Calculated properties

With DFT (PBEsol), we obtain for N substituting for O in RbCuO in I4/mmm (25% N) a net spin moment of the cell of 1 μB and a largest spin moment on one atom of 0.326 μB.
With DFT (r2SCAN), we obtain for the neutral point defect V(Sc) (site 3 of 3) in Sc5InN6 in Cmmm (simulation box of 24 atoms) (remark: doubtful: the moment doesn't fit the electron count, so bands are partly filled on this k-mesh) a net spin moment of the cell of 1.725 μB and a largest spin moment on one atom of 0.246 μB.
With DFT (r2SCAN), we obtain for the neutral point defect Sn(I) in Cs2SnI6 double perovskite (simulation box of 36 atoms) (remark: doubtful: the moment doesn't fit the electron count, so bands are partly filled on this k-mesh) a net spin moment of the cell of 0.501 μB and a largest spin moment on one atom of 0.041 μB.
With DFT (r2SCAN), we obtain for the point defect Fe(Hf) in Ba3ZrHf2O9 in P4/mmm (sublattice concentration 1/4) a net spin moment of the cell of 4 μB and a largest spin moment on one atom of 3.206 μB.
With revPBE, we obtain for the point defect Br(S) (site 3 of 3) in 6H-ZnS (with 16.7% bromine) (remark: doubtful) a net spin moment of the cell of 0.225 μB and a largest spin moment on one atom of 0.065 μB.
Calculations on the point defect Au(Mg) (site 1 of 2) in MgZn2O3 in P3m1 (sublattice concentration 1/6) with DFT (PBE) yield a net spin moment of the cell of 1 μB and a largest spin moment on one atom of 0.324 μB.
Calculations on the neutral point defect V(Mn) in LiMnRhO4 in Imma (simulation box of 28 atoms) with DFT (PBEsol) yield a net spin moment of the cell of 9 μB and a largest spin moment on one atom of 2.773 μB.
With DFT (PBEsol), we obtain for the point defect Bi(Si) in HgZnSiSe4 in I-4 (sublattice concentration 1/5) a net spin moment of the cell of 0.989 μB and a largest spin moment on one atom of 0.089 μB.
With PBE+D3, we obtain for the point defect Ag(Zn) in ordered Mg0.5Zn0.5O in P3m1 (sublattice concentration 1/9) a net spin moment of the cell of 1 μB and a largest spin moment on one atom of 0.273 μB.
Calculations on the point defect P(Se) (site 1 of 2) in ordered K0.5Na0.5LiSe in P4mm (+1% equibiaxial strain parallel to (001), P doping level 25%) with RPBE+D3 yield a net spin moment of the cell of 1 μB and a largest spin moment on one atom of 0.249 μB.
With DFT (PBEsol), we obtain for the neutral point defect V(Al) (site 4 of 4) in ordered In0.2Al0.8Sb in P1 (simulation box of 30 atoms) (remark: doubtful) a net spin moment of the cell of 0.004 μB and a largest spin moment on one atom of 0.000 μB.
With DFT (PBE), we obtain for the point defect S(N) (site 4 of 4) in alpha-Si3N4 in P31c (sublattice concentration 1/16) (remark: doubtful: the moment doesn't fit the electron count, so bands are partly filled on this k-mesh) a net spin moment of the cell of 0.871 μB and a largest spin moment on one atom of 0.065 μB.
With DFT (PBEsol), we obtain for the point defect Bi(Sn) (site 2 of 2) in ordered Sn0.75Ge0.25O2 in P2/m (sublattice concentration 1/6) (remark: doubtful) a net spin moment of the cell of 0.124 μB and a largest spin moment on one atom of 0.028 μB.
With DFT (PBE), we obtain for the neutral point defect V(C) in monoclinic SrC2 (simulation box of 24 atoms) a net spin moment of the cell of 2 μB and a largest spin moment on one atom of 0.736 μB.
Calculations on the point defect Hg(Ga) (site 1 of 2) in In2GaN3 in P3m1 (sublattice concentration 1/6) with DFT-LDA (remark: doubtful: the moment doesn't fit the electron count, so bands are partly filled on this k-mesh) yield a net spin moment of the cell of 0.648 μB and a largest spin moment on one atom of 0.091 μB.
Calculations on the neutral point defect F(i) in Bi2FeAlO6 in R3 (simulation box of 30 atoms) with DFT (PBE) yield a net spin moment of the cell of 14 μB and a largest spin moment on one atom of 3.951 μB.
With PBEsol+D3(BJ), we obtain for the point defect F(O) in beta-cristobalite SiO2 in I-42d (sublattice concentration 1/16) a net spin moment of the cell of 0.994 μB and a largest spin moment on one atom of 0.153 μB.
Calculations on the point defect Ge(Al) in wurtzite AlN in P6_3mc (1-in-36 doping, with +2.4% equibiaxial strain parallel to (0001)) with DFT (PBE) (remark: doubtful: the moment doesn't fit the electron count, so bands are partly filled on this k-mesh) yield a net spin moment of the cell of 0.778 μB and a largest spin moment on one atom of 0.174 μB.
With DFT (PBEsol), we obtain for the point defect P(Se) (next to 3 Cd and 1 Zn) in ordered Cd0.5Zn0.5Se in P3m1 (sublattice concentration 1/18) (remark: doubtful) a net spin moment of the cell of 0.499 μB and a largest spin moment on one atom of 0.086 μB.
With DFT-LDA, we obtain for the point defect B(Si) in ordered Ge1.5Si1.5N4 in R3 (sublattice concentration 1/6) (remark: doubtful) a net spin moment of the cell of 0.000 μB and a largest spin moment on one atom of 0.000 μB.
With DFT (r2SCAN), we obtain for the point defect Ru(Nb) in R-Nb2O5 in C2/m (with 12.5% ruthenium) a net spin moment of the cell of 3 μB and a largest spin moment on one atom of 1.825 μB.
Calculations on the neutral point defect V(Ga) in GaAl2PAs2 in P3m1 (simulation box of 24 atoms) with PBE+D3(BJ) (remark: doubtful: the moment doesn't fit the electron count, so bands are partly filled on this k-mesh) yield a net spin moment of the cell of 0.762 μB and a largest spin moment on one atom of 0.396 μB.
With MS2, we obtain for F substituting for O (4-fold site) in Sc3PO7 in R3m (14.3% F) a net spin moment of the cell of 1 μB and a largest spin moment on one atom of 0.241 μB.
Calculations on the neutral point defect V(O) (site 2 of 4) in ordered Hf0.25Zr0.5Ti0.25O2 in Cmm2 (simulation box of 24 atoms) with DFT (PBE) (remark: doubtful: the moment doesn't fit the electron count, so bands are partly filled on this k-mesh) yield a net spin moment of the cell of 0.513 μB and a largest spin moment on one atom of 0.191 μB.
With hybrid DFT (HSE06), we obtain for the point defect As(Ge) (next to 1 Ge and 3 Si) in ordered Ge0.75Si0.25 in P6_3mc (1-in-24 doping, with -1.6% equibiaxial strain parallel to (0001)) (remark: doubtful) a net spin moment of the cell of 0.499 μB and a largest spin moment on one atom of 0.014 μB.
Calculations on a neutral Al-on-Co antisite in CoAl2O4 in Fd-3m (56-atom cell) with DFT (PBE) (remark: doubtful: the moment doesn't fit the electron count, so bands are partly filled on this k-mesh) yield a net spin moment of the cell of 2.964 μB and a largest spin moment on one atom of 2.441 μB.
Calculations on the neutral point defect V(P) (site 3 of 7) in GaAl6P7 in Cm (simulation box of 42 atoms) with hybrid DFT (HSE06) (remark: doubtful) yield a net spin moment of the cell of 0.500 μB and a largest spin moment on one atom of 0.040 μB.
Calculations on the neutral point defect V(W) in 2H-WSe2 (simulation box of 24 atoms) with rev-vdW-DF2 (remark: doubtful) yield a net spin moment of the cell of 0.384 μB and a largest spin moment on one atom of 0.049 μB.
Calculations on the neutral point defect V(As) (next to 1 Al and 3 Ga) in Ga2AlAs3 in P3m1 (simulation box of 24 atoms) with PBEsol+D3(BJ) (remark: doubtful) yield a net spin moment of the cell of 0.142 μB and a largest spin moment on one atom of 0.016 μB.
With DFT (r2SCAN), we obtain for the neutral point defect W(Se) (site 2 of 6) in ordered W0.25Mo0.75Se1.5Te0.5 in P3m1 (simulation box of 36 atoms) (remark: doubtful: the moment doesn't fit the electron count, so bands are partly filled on this k-mesh) a net spin moment of the cell of 1.29 μB and a largest spin moment on one atom of 0.768 μB.
Calculations on the point defect Zn(Ga) in ordered In0.5Ga0.5N in P3m1 (sublattice concentration 1/9) with DFT (PBE) (remark: doubtful) yield a net spin moment of the cell of 0.282 μB and a largest spin moment on one atom of 0.027 μB.
Calculations on the point defect W(Ta) (site 2 of 2) in NiTiTa2O8 in Imm2 (sublattice concentration 1/6) with vdW-DF-C09 yield a net spin moment of the cell of 5 μB and a largest spin moment on one atom of 1.394 μB.